| Crystal | Space group | Functional | Result |
|---|---|---|---|
| TiVSe4 | P2/m | r²SCAN+rVV10 | average Bader volume of Ti 9.4 Å3; average Bader volume of V 9.9 Å3; average Bader volume of Se 26.9 Å3 |
| rhombohedral Ni3FeSn2P6O24 | R3 | r²SCAN+U | average Bader volume of Ni 8.6 Å3; average Bader volume of Fe 7.7 Å3; average Bader volume of Sn 10.9 Å3; average Bader volume of P 2.9 Å3; average Bader volume of O 14.9 Å3 |
| orthorhombic SnAg2Sc3 | Cmmm | r2SCAN | average Bader volume of Sc 12.5 Å3; average Bader volume of Ag 27.7 Å3; average Bader volume of Sn 32.4 Å3 |
| U3Pt4Ga2 | C2/m | r2SCAN | average Bader volume of U 19.2 Å3; average Bader volume of Pt 22.3 Å3; average Bader volume of Ga 14.0 Å3 |